DFT results

Formula; Space group; Case; Functional; Remark; Result
La4TeSe3S2; Pm; -; r2SCAN+D3(BJ); -; "hole mass (harmonic mean over directions) 2.614 m_e; highest zone-centre vibration of the computed cell 223.5 cm⁻¹; energy of mixing from La2Te2S and La2Se2S in the R-3m structure 2.111 meV/atom"
Sc2Se3; R-3c; -; DFT (PBEsol); -; volume 24 Å³ per atom
V2CO; R3m; -; OFR2; -; volume 9 Å³ per atom
BaSr3Li3AgAs4; Cm; -; MS1; doubtful: it includes the strain energy of another functional's geometry; energy of mixing from Ba4Li3AgAs4 and Sr4Li3AgAs4 in the Imm2 structure 3.739 meV/atom
Co2TaSi2; I4/mmm; -; r2SCAN+SOC; -; density of states within about 0.2 eV of the Fermi level 0.414 states/eV per atom
Y2S2BrI; Pmm2; -; r2SCAN+D3(BJ); -; volume 32 Å³ per atom
Ba3GaO4F; I4/mcm; -; SevenNet-l3i5 (machine-learned potential); -; formation energy -2.7 eV per atom
SrAuF5; P-1; -; HSE06 hybrid DFT; doubtful; hole mass (harmonic mean over directions) 1.346 m_e
Hf2GeSiO8; Cmm2; keeping the Hf2SnSiO8 lattice; DD-r2SCANH; -; calculated band gap 5.0 eV
LiTa2NbO8; C2; -; MACE-MPA-0 (machine-learned potential); -; formation energy -2.9 eV per atom
MnZn4; Im-3m; -; r2SCAN meta-GGA; not the ground state; calculated band gap 0.0 eV
Mg3Zn4O7; R3m; -; r2SCAN meta-GGA; -; static dielectric constant 7